According to r2SCAN meta-GGA, AgMoSbO6 [P-31c] has a compression modulus of 80 GPa.
According to r2SCAN+rVV10, the Ba-Zn-Bi compound Ba2ZnBi2 [Ibam, orthorhombic] has a compression modulus of 33 GPa.
According to r2SCAN+U, RbFeBP2O9H [P2_1/c, monoclinic] has a compression modulus of 42 GPa.
At the r2SCAN meta-GGA level, Y3SbO3 [C2/m, monoclinic] shows a compression modulus of 107 GPa.